Compound  Space group  Case  Method  Long-wave refractive index by independent particles  Long-wave birefringence by independent particles
AgLuSe2  P-421m, No. 113  gap: HSE06, wavelength: 589, thickness: 500  r2SCAN with independent particles and HSE06's gap, at long wavelengths  2.77  0.071
NaGe2N3  Imm2, No. 44  gap: HSE06, wavelength: 589, thickness: 500  r2SCAN with independent particles and HSE06's gap, at long wavelengths  2.12  0.042
Na5As2H  P4mm, No. 99  gap: own, wavelength: 589, thickness: 500  PBEsol with independent particles and PBEsol's gap, at long wavelengths  3.05  0.391
ScOBr  Pmmn, No. 59  gap: own, wavelength: 589, thickness: 500  r2SCAN+D4 with independent particles and r2SCAN+D4's gap, at long wavelengths  2.01  0.194
Tl2SrCl4  I4/mmm  gap: HSE06, wavelength: 589, thickness: 500  r2SCAN+rVV10 with independent particles and HSE06's gap, at long wavelengths  2.00  0.020
AuYBaTe3  Cmcm, No. 63  gap: HSE06, wavelength: 589, thickness: 500  r2SCAN with independent particles and HSE06's gap, at long wavelengths  2.93  0.099
AlMg4NaP4  C2/m, No. 12  gap: HSE06, wavelength: 589, thickness: 500  r2SCAN with independent particles and HSE06's gap, at long wavelengths  2.70  0.082
BeCsAs  Imma, No. 74  gap: HSE06, wavelength: 589, thickness: 500  r2SCAN with independent particles and HSE06's gap, at long wavelengths  2.38  0.402
Ag2TmAsS4  P2, No. 3  gap: HSE06, wavelength: 589, thickness: 500  PBE with independent particles and HSE06's gap, at long wavelengths  3.11  0.537
NaK2PO4  I-4, No. 82  gap: HSE06, wavelength: 589, thickness: 500  r2SCAN+rVV10 with independent particles and HSE06's gap, at long wavelengths  1.54  0.001
MoTiHg3O2F8  Pc, No. 7  gap: G0W0, wavelength: 589, thickness: 500  r2SCAN with independent particles and G0W0's gap, at long wavelengths  1.87  0.316
NbRbS3  Cmc21, No. 36  gap: HSE06, wavelength: 589, thickness: 500  r2SCAN with independent particles and HSE06's gap, at long wavelengths  2.61  0.655